Simulation summary

[GGA-PBEsol] ilmenite-type lithium niobate in R-3, -1.2% biaxial strain in the (0001) plane: E(ε) − E(0) = 3.216 meV/atom, mean in-plane stress (negative in compression) = -3.960 GPa